Simulation summary

arsenic replacing silicon at the sevenfold interface between CoSi<sub>2</sub>(001) and Si(001), 0.84×10¹⁴/cm² / r²SCAN (remark: the contact is strongly strained; the reference site may not be converged; an idealized interface; this method failed its lab check) / energy change on moving the impurity from bulk silicon to the interface: -0.54 eV / energy to transfer the dopant from the CoSi<sub>2</sub> interior to the interface: -0.75 eV